Within SevenNet-l3i5+D3(BJ) (machine-learned potential), BiSbSe2Te [R-3m, #166] is found to have an E_f of -0.27 eV per atom. YLuCl6 [C2] was studied in DFT-LDA (remark: doubtful: it includes the strain energy of another functional's geometry), where its excess enthalpy over a mechanical mixture of C2/m YCl3 and C2/m LuCl3 equals 0.117 meV atom⁻¹. Cu substituting for Ni in NiCo2SiGe [P-6m2] (under +1.5% of biaxial strain in the (0001) plane (on the ordered crystal's own axes), 1 in 6) was studied in DFT (PBE), where its electronic density of states near the Fermi level (within about 0.4 eV) equals 0.878 states/eV per atom, its DOS spin polarization near EF equals -34.88 %, its total spin magnetic moment of the cell equals 6.521 μ_B and its largest atomic spin magnetic moment equals 0.598 μ_B. Within DFT (r2SCAN), a (100) slab of thorium diantimonide (ThSb2) [P4/nmm, #129] (10.9 Å film) is found to have a workfunction of 4.17 eV.